{"compound": "rhombohedral LaScB2Te6", "space_group": "No. 148", "method": "SCAN", "directionally averaged hole effective mass (harmonic mean) [m₀]": 0.398}
{"compound": "ZrSiC2", "space_group": "P63mc", "method": "HSE06@PBE", "computed energy band gap [eV]": 1.61}
{"compound": "Pd3Co3GeSi2", "space_group": "P-6", "system": "spins ferromagnetic", "method": "r2SCAN meta-GGA", "density of states within about 0.4 eV of the Fermi energy [states/eV per atom]": 0.459, "degree of spin polarisation around EF [%]": -52.54, "maximum atom-resolved spin moment [μB]": 1.271}
{"compound": "tetragonal CoRuCu", "space_group": "No. 107", "method": "LAK", "remark": "doubtful: it includes the strain energy of another functional's geometry", "formation enthalpy [eV/atom]": 0.26}